Formula & Symmetry & Case & Method & Remark & Result \\
\hline
Sc-Rh-Pt-Sn compound ScRhPtSn & No. 119 & Co_Rh, 1 of 8 replaced & r2SCAN+rVV10 & - & N(E) within ~0.4 eV of EF 0.428 states/eV per atom; spin polarization around the Fermi energy 4.70 %; total spin magnetic moment of the cell 1.74 μB; maximum site-projected spin moment 1.637 μB \\
zirconium tin sulfide Zr4SnS8 & No. 166 & neutral Zr_i, calculated in a cell of 26 atoms & PBEsol & - & N(E) within ~0.4 eV of EF 0.443 states/eV per atom \\
Pt2GeSi & No. 26 & - & rMS-RPBEl & - & N(E) within ~0.4 eV of EF 0.261 states/eV per atom \\
rubidium potassium arsenide Rb2KAs & No. 194 & - & PBEsol & - & N(E) within ~0.4 eV of EF 0.775 states/eV per atom \\
W-Pd compound WPd2 & No. 139 & Mo_W, Mo doping level: 20% & mBEEF & - & N(E) within ~0.4 eV of EF 0.696 states/eV per atom \\
Ba2Ru7O18 & P-1 & Mn substituting for Ru (site 3 of 4), 1 in 7 & PBEsol & doubtful & N(E) within ~0.4 eV of EF 0.598 states/eV per atom; spin polarization around the Fermi energy 4.11 %; total spin magnetic moment of the cell 0.503 μB; maximum site-projected spin moment 1.887 μB \\
lanthanum zirconium arsenide LaZrAs & No. 129 & - & HSE06 & - & N(E) within ~0.4 eV of EF 0.599 states/eV per atom \\
barium calcium rhodium germanide BaCaRh2Ge2 & No. 99 & neutral V_Rh, calculated in a cell of 24 atoms & LDA & - & N(E) within ~0.4 eV of EF 0.615 states/eV per atom \\